crystal, symmetry, case, theory, remark, result
hexagonal BeZrB, "P-6m2, no. 187", -, r²SCAN, -, E_f -0.63 eV/atom
tetragonal Co2ZrB2(001), "I4/mmm, no. 139", -, RPBE, -, DFT (RPBE) adsorption energy for H* -0.37 eV
orthorhombic AlHf(112), "Pnma, no. 62", -, r²SCAN, -, electron work function 4.02 eV
rhombohedral Ni3TlS3, "R-3, no. 148", -, r²SCAN, -, incompressibility 55 GPa
monoclinic lithium magnesium orthosilicate, "Pc, no. 7", -, HSE06, -, calculated direct gap Eg^dir 7.04 eV
orthorhombic BaTe2O6, "Cmcm, no. 63", -, r²SCAN0, -, calculated E_gap 4.61 eV
tetragonal ordered Mg0.8Cd0.2Te(120), "I-4, no. 82", slab: large, the study of adsorption in HSE06 (starting from r²SCAN+rVV10's structures), -, E_ads of CO (HSE06) -0.37 eV
CdSiN2, Pna21, -, the Wannier-Mott model (on r²SCAN's masses and permittivity), by the Wannier-Mott model, calculated exciton binding energy included in the optical gap 0.12 eV
tetragonal Pd2LaO4, "I4_1/a, no. 88", NSP calculation, r²SCAN, -, calculated E_gap 0.00 eV
cubic ordered AcHg0.5Cd0.5, "Fm-3m, no. 225", -, r²SCAN, the magnetic order is undecided, magnetization M 0.10 Bohr magnetons per atom
tetragonal AgY4, "I4/m, no. 87", -, r²SCAN, -, E_f -0.09 eV/atom
triclinic Ni5P4O16, "P-1, no. 2", -, r²SCAN, -, E_f -1.81 eV/atom